hexagonal La₅Pb₃Se (space group P6₃/mcm) by GGA-PBE -> net moment 0.00 μB per atom
cubic Pd₂In₂O₇ (space group Fd-3m) by r²SCAN+rVV10 -> net moment 0.00 μB per atom
SiSb (space group P63/mmc) by r²SCAN -> net moment 0.00 μB per atom
orthorhombic ordered AuI₀.₅Cl₀.₅ (space group Cmme) by r²SCAN+rVV10 -> net moment 0.00 μB per atom
Heusler YPd₂Pb by r²SCAN+rVV10 -> net moment 0.00 μB per atom
hexagonal Pt₃TlGa₂ (space group P6/mmm) by GGA-PBE -> net moment 0.00 μB per atom
rhombohedral NaTaO₃ (space group R-3) by r²SCAN -> net moment 0.00 μB per atom
cubic Sr₃SnSe₄ (space group I-43m) by r²SCAN+rVV10 -> net moment 0.00 μB per atom
orthorhombic KNdTi₂O₆ (space group Amm2) by r²SCAN (remark: 4f moments left out) -> net moment 0.00 μB per atom
monoclinic InSbO₄ (space group P2₁/c) by optB86b-vdW -> net moment 0.00 μB per atom
tetragonal BaLa₂In₃ (space group P4/mmm) by GGA-PBE -> net moment 0.00 μB per atom
monoclinic Mo₂SbS₂ (space group P2₁/m) by GGA-PBEsol -> net moment 0.00 μB per atom